Calculations on Sn5Ge2Si3 (R3m) (at 3 GPa) with DFT-PBEsol yield a change in volume of -4.995 %.

Calculations on InGa4N2As3 (R3m) (at 1.5 GPa) with DFT-r2SCAN yield a change in volume of -1.714 %.

With DFT-r2SCAN, we obtain for ordered In0.5Al0.5P0.5As0.5 (R3m) (1 GPa) a change in volume of -1.336 %.

With DFT-HSE06, we obtain for 4H-ZnS (5 GPa) (remark: doubtful: the cell may not be fully relaxed) a change in volume of -6.109 %.

With DFT-r2SCAN, we obtain for Pb2SnSTe2 (P3m1) (1.5 GPa) a change in volume of -3.799 %.